Calculated properties

Experiment gives SnS2 (P-3m1) an ionisation energy of 6.54 eV. Calculations on a sheet of 4H-SnS2 [P63mc] (3 layers) with LDA (remark: doubtful) yield an ionization energy of 7.01 eV.
With r2SCAN, we obtain for a (001) slab of rock-salt lead monoselenide (12.5-Å-thick slab) an ionization energy of 4.63 eV.
Calculations on a (11-20) slab of In5PAs4 [R3m] (6.4-Å-thick slab) with PBEsol yield an ionization energy of 4.96 eV.
With PBE, we obtain for a (11-20) slab of SnGe2SeTe2 [P3m1] (8.4-Å-thick slab) an ionization energy of 4.77 eV.
When ZnS (phase not stated) is measured, the ionisation energy is 7.5 eV (photothreshold). With r2SCAN, we obtain for a (11-20) slab of 15R-zinc monosulfide [R3m] (3.8-Å-thick slab) an ionization energy of 6.37 eV.
Calculations on a 2D sheet of InGaSSe [R3m] (layer count 3) with PBE+D3(BJ) (remark: doubtful) yield an ionization energy of 4.87 eV.
With WC, we obtain for the (11-20) surface of Al2AsSb [R3m] (10.4 Å film) an ionization energy of 4.88 eV.
Calculations on a sheet of Ga2TeSe [P3m1] (3 layers) with PBE+D3 (remark: doubtful) yield an ionization energy of 5.41 eV.